{"compound": "MgMoBr6", "space_group": "R-3", "method": "LDA", "remark": "doubtful: it includes the strain energy of another functional's geometry", "ΔHf [eV atom⁻¹]": -1.14}
{"compound": "Ag2Ga2S3Te", "space_group": "C2", "system": "+3% biaxial strain in the (001) plane", "method": "HSE06", "lattice constant a [Å]": 12.55, "unit-cell edge length b [Å]": 6.011, "unit cell dimension c [Å]": 5.880, "ρ [g cm⁻³]": 4.906, "⟨dNN⟩ [Å]": 2.426, "minimum distance from Te to its nearest neighbors [Å]": 2.598}
{"compound": "trigonal SSe2Sn2Te", "space_group": "P3m1", "method": "LDA (VWN)", "N(E) within ~0.2 eV of EF [states/eV per atom]": 0.237}
{"compound": "cubic F6InLiRb2", "space_group": "Fm-3m", "method": "HSE06+BSE", "Eb (lowest direct exciton) [eV]": 2.373, "lowest dipole-allowed exciton energy [eV]": 5.802, "n(589 nm) with excitonic effects": 1.532}
{"compound": "NaCl-type BaO", "system": "at 2 GPa", "method": "WC", "average volume per atom [Å^3/atom]": 20.2}
{"compound": "hexagonal BaNiO3", "space_group": "P6_3mc", "system": "under biaxial strain of +1% in the (0001) plane", "method": "WC", "computed VBM–CBM gap [eV]": 1.17}
{"compound": "Sn2Pt2S7Te", "space_group": "Cm", "method": "LDA", "remark": "doubtful: it includes the strain energy of another functional's geometry", "ΔHf [eV atom⁻¹]": -0.48}
{"compound": "tetragonal O4SiTi", "space_group": "I-4", "method": "mBEEF", "average volume per atom [Å^3/atom]": 20.2}
{"compound": "Ba4PdP", "space_group": "P2/m", "method": "PBEsol", "average volume per atom [Å^3/atom]": 45.9}
{"compound": "monoclinic Cl2Cs2F4Ti", "space_group": "C2/m", "system": "at 3 GPa", "method": "PBEsol", "maximum first-shell bond length around titanium [Å]": 1.858, "dilatation ΔV/V [%]": -24.48}
{"compound": "tetragonal In3Ti", "space_group": "I4/mmm", "method": "r²SCAN+D3(BJ)", "N(E) within ~0.2 eV of EF [states/eV per atom]": 0.469, "Fermi-surface average of vF [10⁵ m/s]": 4.812}
{"compound": "hexagonal B8Cd3Mg", "space_group": "P6/mmm", "method": "r2SCAN", "ΔHf [eV atom⁻¹]": 0.34}